DFT results

crystal	space group	case	theory	result
Ti$_2$N$_2$Se	No. 164	-	TASK	density of states within about 0.2 eV of the Fermi level 0.090 states/eV per atom
Nb$_6$CN$_5$	No. 162	-	LDA	density of states within about 0.4 eV of the Fermi level 0.283 states/eV per atom
half-Heusler YPdSb	F-43m	-2.4% biaxial strain in the (001) plane	r2SCAN	density 7.599 g/cm³; mean distance to the nearest neighbour 2.825 Å; shortest distance from Pd to its first shell of neighbours 2.825 Å; longest distance from Pd to its first shell of neighbours 2.825 Å; strain normal to the (001) plane 2.249 %
HgBa$_2$SOBr$_2$	No. 8	-	HSE06	density 5.109 g/cm³; mean distance to the nearest neighbour 2.620 Å; lattice constant a 14.18 Å; lattice constant b 4.410 Å; lattice constant c 8.515 Å; β of the conventional cell 123.5 °